First-principles data

rSCAN gives cubic NbN (niobium nitride) (Fm-3m) (remark: doubtful: it includes the strain energy of another functional's geometry) a ΔE<sub>f</sub> of -1.17 eV/atom. In the lab, NbN (hexagonal) shows a formation enthalpy of -56.8 kcal/mol.

RPBE gives monoclinic MnZnS<sub>2</sub> (Cm) (remark: doubtful: it includes the strain energy of another functional's geometry) a ΔE<sub>f</sub> of -0.70 eV/atom.

PET-OMat-S (machine-learned potential) gives hexagonal CsTiCl<sub>3</sub> (cesium titanium trichloride) (P6<sub>3</sub>/mmc) a ΔE<sub>f</sub> of -1.87 eV/atom. In experiments on it, the formation enthalpy is -245.7 kcal/mol.

PET-MAD-S 1.6 (machine-learned potential) predicts that orthorhombic Pd<sub>2</sub>Si (palladium silicide) (Pnnm) has a ΔE<sub>f</sub> of -0.46 eV/atom. When Pd2Si (P-62m) is measured, the formation enthalpy is -240.2 kJ/mol.

GGA-PBEsol gives tetragonal ZrTaGe2 (No. 123) a ΔE<sub>f</sub> of -0.37 eV/atom.

GGA-PBEsol predicts that orthorhombic WVC (Pna2<sub>1</sub>) (remark: doubtful: it includes the strain energy of another functional's geometry) has a ΔE<sub>f</sub> of -0.36 eV/atom.

GGA-PBE predicts that Ti3V2Ge3 (P63/mcm) has a ΔE<sub>f</sub> of -0.61 eV/atom.

r²SCAN gives tetragonal TaWRu<sub>6</sub> (P4/mmm) a ΔE<sub>f</sub> of -0.11 eV/atom.

GGA-PBE gives hexagonal V<sub>7</sub>Ru<sub>6</sub>P<sub>8</sub> (P6/m) a ΔE<sub>f</sub> of -0.29 eV/atom.

GGA-PBE gives rhombohedral ordered In<sub>1.5</sub>Ga<sub>0.5</sub>O<sub>3</sub> (R3) a ΔE<sub>f</sub> of -1.67 eV/atom.

PET-OMAD-S (machine-learned potential) predicts that orthorhombic MgZn<sub>2</sub>Se<sub>3</sub> (Immm) has a ΔE<sub>f</sub> of -0.68 eV/atom.

LDA predicts that trigonal In<sub>4</sub>ScAlAs<sub>5</sub>N (P3m1) (remark: doubtful: it includes the strain energy of another functional's geometry) has a ΔE<sub>f</sub> of -0.29 eV/atom.

GGA-PBE gives orthorhombic TiBrCl (Fddd) a ΔE<sub>f</sub> of -1.03 eV/atom.

GGA-PBEsol predicts that Ta3NiSi4 (Pm) has a ΔE<sub>f</sub> of -0.41 eV/atom.

r²SCAN predicts that CuF (P63mc) has a ΔE<sub>f</sub> of -1.10 eV/atom.

PET-OMat-S (machine-learned potential) gives NbTi2MoS8 (P-6m2) (remark: doubtful: it includes the strain energy of another functional's geometry) a ΔE<sub>f</sub> of -1.01 eV/atom.